We ran r2SCAN meta-GGA on orthorhombic GaPt<sub>2</sub>La (space group Pnma, no. 62) and found that its unscreened plasma energy of free electrons is 3.34 eV, its least unscreened plasma energy over polarisations is 3.03 eV, its lowest plasmon is 12.20 eV, its plasmonic quality −ε1/ε2 at 633 nm is 0.03, its sunlight absorbed by an opaque piece is 43 % and its daylight through a 10 nm film is 23 %.

When orthorhombic Rb<sub>8</sub>Sb<sub>2</sub>S (space group Immm, no. 71) is calculated with r2SCAN+rVV10, the calculated least direct gap with spin-orbit coupling is 0.76 eV.

When Y6C2Te3Se (space group C2/m) is calculated with r2SCAN meta-GGA, the band centre from the Fermi level (filled shells, Te 5p) is -3.61 eV, the electrons per atom (filled shells, Se 4p) is 4.6 and the band centre from the Fermi level (filled shells, Se 4p) is -4.79 eV.

When tetragonal Rh<sub>2</sub>Mg<sub>9</sub>La (space group I4<sub>1</sub>/amd, no. 141) is calculated with r2SCAN meta-GGA, the mean Bader basin volume (La) is 29.5 Å³, the mean Bader basin volume (Mg) is 11.6 Å³ and the mean Bader basin volume (Rh) is 59.4 Å³.

We ran r2SCAN meta-GGA on tetragonal RbCs<sub>2</sub>H<sub>3</sub> (space group I4/mmm, no. 139) and found that its r2SCAN gap without the coupling is 2.77 eV.

When trigonal Y<sub>2</sub>BaSe<sub>3</sub> (space group P-3m1, no. 164) is calculated with r2SCAN+rVV10, the mean Bader basin volume (Ba) is 27.6 Å³, the mean Bader basin volume (Y) is 16.3 Å³ and the mean Bader basin volume (Se) is 33.7 Å³.

When CsRbTiTe3 (space group C2/m) is calculated with r2SCAN+rVV10, the quadrupole coupling size (Rb) is 6.35 MHz, the highest NQR line (Rb) is 3.33 MHz, the field gradient Vzz (Ti) is 4.03 ×10²¹ V/m², the field gradient's asymmetry (Ti) is 0.23, the quadrupole coupling size (Ti) is 24.0 MHz and the highest NQR line (Ti) is 5.13 MHz.

When NaSb5O8 (space group P-1) is calculated with r2SCAN meta-GGA, the shear modulus is 16.2 GPa, the Young's modulus is 39.5 GPa, the Poisson ratio is 0.22, the density is 5.21 g/cm³, the hydrostatic bulk modulus is 19.2 GPa and the universal anisotropy index is 2.4. In experiments on NaSb5O8 (P-1), the density is 5.36 g/cm³.

We ran r2SCAN meta-GGA on tetragonal U<sub>6</sub>Pd<sub>4</sub>Cs<sub>2</sub>S<sub>17</sub> (space group P4/mnc, no. 128) and found that its mean electron mass is 3.60 m_e.

When monoclinic Ag<sub>5</sub>Cu<sub>3</sub>P<sub>4</sub>O<sub>16</sub> (space group C2/c, no. 15) is calculated with HSE06 hybrid DFT, the sizes of the largest moments within atomic spheres (Cu) is 0.78 μB, the sizes of the largest moments within atomic spheres (Ag) is 0.36 μB and the sizes of the largest moments within atomic spheres (O) is 0.13 μB.

When cubic Pa<sub>2</sub>BaN<sub>4</sub> (space group Fd-3m, no. 227) is calculated with r2SCAN meta-GGA, the mean Bader basin volume (Ba) is 28.2 Å³, the mean Bader basin volume (Pa) is 17.7 Å³ and the mean Bader basin volume (N) is 17.0 Å³.

We ran r2SCAN meta-GGA on Sc2RuAl (space group P4/mmm) and found that its elastic constant (C11) is 202 GPa, its elastic constant (C12) is 69.3 GPa, its elastic constant (C13) is 80.2 GPa, its elastic constant (C33) is 135 GPa, its elastic constant (C44) is 77.1 GPa and its elastic constant (C66) is 73.8 GPa.

We ran r2SCAN+U on tetragonal PaMnGe<sub>2</sub>O<sub>8</sub> (space group I-4m2, no. 119) and found that its nearest neighbours (Ge–O) is 1.73 Å, its nearest neighbours (Mn–O) is 2.08 Å and its nearest neighbours (Pa–O) is 2.13 Å.

When orthorhombic Ir<sub>3</sub>RuNb<sub>4</sub> (space group Pmmm, no. 47) is calculated with r2SCAN meta-GGA, the absorption of a small sphere in water (400 to 700 nm) is 7.8 μm²/μm³ and the absorption of a small sphere in water (700 to 1350 nm) is 6.3 μm²/μm³.

We ran r2SCAN meta-GGA on monoclinic YEuF<sub>5</sub> (space group C2/c, no. 15) and found that its mean Bader basin volume (Eu) is 17.9 Å³, its mean Bader basin volume (Y) is 11.5 Å³ and its mean Bader basin volume (F) is 13.2 Å³.

When Ag2PbNpI8 (space group P-1) is calculated with r2SCAN+U, the mean Bader basin volume (Ag) is 25.0 Å³, the mean Bader basin volume (Pb) is 27.6 Å³, the mean Bader basin volume (Np) is 21.6 Å³ and the mean Bader basin volume (I) is 49.9 Å³.

We ran r2SCAN+rVV10 on C8H10O3 (space group P-1) and found that its mean electron mass is 5.00 m_e.

We ran r2SCAN meta-GGA on tetragonal Ir<sub>2</sub>RuV<sub>3</sub> (space group P4/mmm, no. 123) and found that its unscreened plasma energy of free electrons is 5.82 eV, its least unscreened plasma energy over polarisations is 4.23 eV, its lowest plasmon is 12.24 eV, its sunlight absorbed by an opaque piece is 36 %, its daylight through a 10 nm film is 10 % and its width of hyperbolic range is 0.00 eV.

When orthorhombic Pt<sub>2</sub>NiMg<sub>3</sub> (space group Cmmm, no. 65) is calculated with r2SCAN meta-GGA, the nearest neighbours (Mg–Pt) is 2.67 Å and the nearest neighbours (Mg–Ni) is 2.69 Å.

We ran r2SCAN+rVV10 on orthorhombic ZrFr<sub>2</sub>Te<sub>3</sub> (space group Cmcm, no. 63) and found that its energy above hull is 0.0 meV/atom, its density is 5.57 g/cm³ and its formation energy with spin-orbit coupling is -1.225 eV/atom.

We ran r2SCAN meta-GGA on Ta2Nb2Ru (space group I4/mmm) and found that its colour CIELAB (L*) is 83, its colour CIELAB (a*) is 1, its colour CIELAB (b*) is 5 and its colour CIELAB (C*) is 5.

We ran r2SCAN meta-GGA on cubic AlMnV<sub>6</sub> (space group Pm-3, no. 200) and found that its volume is 13.3 Å³/atom.

We ran HSE06 hybrid DFT on triclinic Mg<sub>3</sub>V<sub>5</sub>O<sub>16</sub>B<sub>4</sub> (space group P1, no. 1) and found that its calculated band gap is 1.37 eV.

We ran r2SCAN+U+rVV10 shifted to the HSE06 gap on rhombohedral V<sub>2</sub>KRbCl<sub>8</sub> (space group R-3, no. 148) and found that its onset of direct absorption at 1 per μm is 3.60 eV, its calculated onset above band gap is 0.03 eV, its onset of direct absorption at 10 per μm is 3.74 eV, its direct absorption at 589 nm is 0.00 per μm and its efficiency of an ideal solar cell 0.5 μm thick by direct absorption is 0.9 %.